Task: estimate the r2SCAN result for Ca2Au3Ga4Bi (space group P-4m2).
Answer: absorptive part of the interband relative permittivity at 3 eV 14 and absorptive part of the interband relative permittivity at 5 eV 5.2

Task: estimate the r2SCAN result for YbPdSn2 (space group Cmcm, orthorhombic).
Answer: absorptive part of the interband relative permittivity at 3 eV 14 and absorptive part of the interband relative permittivity at 5 eV 7.5

Q: What does r2SCAN give for Sr2AgAl4Ge3 (space group P-4m2, tetragonal)?
A: The absorptive part of the interband relative permittivity at 0.5 eV is 75, the absorptive part of the interband relative permittivity at 0.75 eV is 30, the absorptive part of the interband relative permittivity at 1 eV is 21, the absorptive part of the interband relative permittivity at 1.25 eV is 19, the absorptive part of the interband relative permittivity at 1.5 eV is 24 and the absorptive part of the interband relative permittivity at 2 eV is 17.

Task: estimate the r2SCAN result for KSrPd4 (space group F-43m, cubic).
Answer: absorptive part of the interband relative permittivity at 3 eV 8.2 and absorptive part of the interband relative permittivity at 5 eV 4.7

Q: What does r2SCAN give for TiNi6Ga (space group P4/mmm, tetragonal)?
A: The absorptive part of the interband relative permittivity at 3 eV is 15 and the absorptive part of the interband relative permittivity at 5 eV is 7.2.

Q: What does r2SCAN give for TmPtIn (space group P-62m, hexagonal)?
A: The absorptive part of the interband relative permittivity at 3 eV is 12 and the absorptive part of the interband relative permittivity at 5 eV is 8.4.

Task: estimate the r2SCAN result for Y3IrPd2 (space group Cmmm, orthorhombic).
Answer: absorptive part of the interband relative permittivity at 0.5 eV 51, absorptive part of the interband relative permittivity at 0.75 eV 25, absorptive part of the interband relative permittivity at 1 eV 19, absorptive part of the interband relative permittivity at 1.25 eV 18, absorptive part of the interband relative permittivity at 1.5 eV 14 and absorptive part of the interband relative permittivity at 2 eV 9.1

Q: What does r2SCAN give for Sc2PtIn8 (space group P4/mmm, tetragonal)?
A: The absorptive part of the interband relative permittivity at 0.5 eV is 65, the absorptive part of the interband relative permittivity at 0.75 eV is 43, the absorptive part of the interband relative permittivity at 1 eV is 41, the absorptive part of the interband relative permittivity at 1.25 eV is 37, the absorptive part of the interband relative permittivity at 1.5 eV is 33 and the absorptive part of the interband relative permittivity at 2 eV is 27.

Task: estimate the r2SCAN result for Sc3Zr3PdTe2 (space group P-62m, hexagonal).
Answer: absorptive part of the interband relative permittivity at 3 eV 11 and absorptive part of the interband relative permittivity at 5 eV 7.1

Q: What does r2SCAN give for Sc2Pd8Au (space group C2/m, monoclinic)?
A: The absorptive part of the interband relative permittivity at 3 eV is 14 and the absorptive part of the interband relative permittivity at 5 eV is 7.2.

Q: What does r2SCAN+rVV10 give for Y6Sb5Te (space group C2/m, monoclinic)?
A: The absorptive part of the interband relative permittivity at 0.5 eV is 0.24, the absorptive part of the interband relative permittivity at 0.75 eV is 0.09, the absorptive part of the interband relative permittivity at 1 eV is 1.4, the absorptive part of the interband relative permittivity at 1.25 eV is 5.8, the absorptive part of the interband relative permittivity at 1.5 eV is 7.6 and the absorptive part of the interband relative permittivity at 2 eV is 11.

Q: What does r2SCAN give for NiCuAl (space group Pnma, orthorhombic)?
A: The absorptive part of the interband relative permittivity at 3 eV is 9.0 and the absorptive part of the interband relative permittivity at 5 eV is 8.3.

Task: estimate the r2SCAN result for Ir3Sn2Ge2 (space group C2/m, monoclinic).
Answer: absorptive part of the interband relative permittivity at 0.5 eV 64, absorptive part of the interband relative permittivity at 0.75 eV 42, absorptive part of the interband relative permittivity at 1 eV 29, absorptive part of the interband relative permittivity at 1.25 eV 24, absorptive part of the interband relative permittivity at 1.5 eV 21 and absorptive part of the interband relative permittivity at 2 eV 15

Q: What does r2SCAN give for TiMo2AlC2 (space group P63/mmc, hexagonal)?
A: The absorptive part of the interband relative permittivity at 0.5 eV is 56, the absorptive part of the interband relative permittivity at 0.75 eV is 27, the absorptive part of the interband relative permittivity at 1 eV is 26, the absorptive part of the interband relative permittivity at 1.25 eV is 32, the absorptive part of the interband relative permittivity at 1.5 eV is 21 and the absorptive part of the interband relative permittivity at 2 eV is 17.

Q: What does r2SCAN give for BaAg3Sn (space group I4mm, tetragonal)?
A: The absorptive part of the interband relative permittivity at 3 eV is 7.4 and the absorptive part of the interband relative permittivity at 5 eV is 4.5.

Task: estimate the r2SCAN result for In2Mo15Se19 (space group R-3c, rhombohedral).
Answer: absorptive part of the interband relative permittivity at 3 eV 13 and absorptive part of the interband relative permittivity at 5 eV 12

Q: What does r2SCAN+U give for Sr3FeGe2O9 (space group P-3m1, trigonal)?
A: The absorptive part of the interband relative permittivity at 0.5 eV is 24, the absorptive part of the interband relative permittivity at 0.75 eV is 5.2, the absorptive part of the interband relative permittivity at 1 eV is 6.9, the absorptive part of the interband relative permittivity at 1.25 eV is 3.0, the absorptive part of the interband relative permittivity at 1.5 eV is 1.7 and the absorptive part of the interband relative permittivity at 2 eV is 1.1.

Task: estimate the r2SCAN result for Ca8PdIn2 (space group C2/m, monoclinic).
Answer: absorptive part of the interband relative permittivity at 3 eV 5.4 and absorptive part of the interband relative permittivity at 5 eV 3.6

Task: estimate the r2SCAN result for ZrNiGe2 (space group P4/nmm).
Answer: absorptive part of the interband relative permittivity at 0.5 eV 64, absorptive part of the interband relative permittivity at 0.75 eV 44, absorptive part of the interband relative permittivity at 1 eV 42, absorptive part of the interband relative permittivity at 1.25 eV 33, absorptive part of the interband relative permittivity at 1.5 eV 26 and absorptive part of the interband relative permittivity at 2 eV 19

Task: estimate the r2SCAN result for BaSrCa4 (space group F-43m, cubic).
Answer: absorptive part of the interband relative permittivity at 0.5 eV 49, absorptive part of the interband relative permittivity at 0.75 eV 67, absorptive part of the interband relative permittivity at 1 eV 37, absorptive part of the interband relative permittivity at 1.25 eV 19, absorptive part of the interband relative permittivity at 1.5 eV 13 and absorptive part of the interband relative permittivity at 2 eV 5.8

Q: What does r2SCAN give for ZnGa2 (space group I4/mmm, tetragonal)?
A: The absorptive part of the interband relative permittivity at 3 eV is 4.9 and the absorptive part of the interband relative permittivity at 5 eV is 0.98.

Task: estimate the r2SCAN result for Sc3CoAl3Ge2 (space group P-62m, hexagonal).
Answer: absorptive part of the interband relative permittivity at 3 eV 19 and absorptive part of the interband relative permittivity at 5 eV 10

Task: estimate the r2SCAN result for Pt4Ag (space group Immm, orthorhombic).
Answer: absorptive part of the interband relative permittivity at 0.5 eV 144, absorptive part of the interband relative permittivity at 0.75 eV 101, absorptive part of the interband relative permittivity at 1 eV 79, absorptive part of the interband relative permittivity at 1.25 eV 51, absorptive part of the interband relative permittivity at 1.5 eV 35 and absorptive part of the interband relative permittivity at 2 eV 22

Q: What does r2SCAN give for Y2Ni12P7 (space group P-6, hexagonal)?
A: The absorptive part of the interband relative permittivity at 0.5 eV is 92, the absorptive part of the interband relative permittivity at 0.75 eV is 47, the absorptive part of the interband relative permittivity at 1 eV is 41, the absorptive part of the interband relative permittivity at 1.25 eV is 29, the absorptive part of the interband relative permittivity at 1.5 eV is 20 and the absorptive part of the interband relative permittivity at 2 eV is 14.

Task: estimate the r2SCAN result for La2PdGe (space group Amm2, orthorhombic).
Answer: absorptive part of the interband relative permittivity at 0.5 eV 43, absorptive part of the interband relative permittivity at 0.75 eV 44, absorptive part of the interband relative permittivity at 1 eV 32, absorptive part of the interband relative permittivity at 1.25 eV 30, absorptive part of the interband relative permittivity at 1.5 eV 22 and absorptive part of the interband relative permittivity at 2 eV 15

Q: What does r2SCAN give for Sr2PdSi3 (space group P6/mmm, hexagonal)?
A: The absorptive part of the interband relative permittivity at 3 eV is 13 and the absorptive part of the interband relative permittivity at 5 eV is 5.7.

Task: estimate the r2SCAN result for Sc4Ni5Zn (space group P4/mmm).
Answer: absorptive part of the interband relative permittivity at 3 eV 12 and absorptive part of the interband relative permittivity at 5 eV 10

Q: What does r2SCAN give for SrAgAuSn2 (space group I-4m2, tetragonal)?
A: The absorptive part of the interband relative permittivity at 0.5 eV is 20, the absorptive part of the interband relative permittivity at 0.75 eV is 17, the absorptive part of the interband relative permittivity at 1 eV is 10, the absorptive part of the interband relative permittivity at 1.25 eV is 9.3, the absorptive part of the interband relative permittivity at 1.5 eV is 7.7 and the absorptive part of the interband relative permittivity at 2 eV is 12.

Task: estimate the r2SCAN+rVV10 result for Ta2S (space group P4/nmm, tetragonal).
Answer: absorptive part of the interband relative permittivity at 0.5 eV 72, absorptive part of the interband relative permittivity at 0.75 eV 55, absorptive part of the interband relative permittivity at 1 eV 44, absorptive part of the interband relative permittivity at 1.25 eV 39, absorptive part of the interband relative permittivity at 1.5 eV 26 and absorptive part of the interband relative permittivity at 2 eV 17

Task: estimate the r2SCAN result for InGa8Al2 (space group C2/m, monoclinic).
Answer: absorptive part of the interband relative permittivity at 3 eV 12 and absorptive part of the interband relative permittivity at 5 eV 2.6

Task: estimate the r2SCAN result for Mg3In7 (space group C2/m, monoclinic).
Answer: absorptive part of the interband relative permittivity at 0.5 eV 169, absorptive part of the interband relative permittivity at 0.75 eV 124, absorptive part of the interband relative permittivity at 1 eV 80, absorptive part of the interband relative permittivity at 1.25 eV 49, absorptive part of the interband relative permittivity at 1.5 eV 35 and absorptive part of the interband relative permittivity at 2 eV 15

Q: What does r2SCAN give for TiMo2Ge6 (space group C222)?
A: The absorptive part of the interband relative permittivity at 3 eV is 23 and the absorptive part of the interband relative permittivity at 5 eV is 20.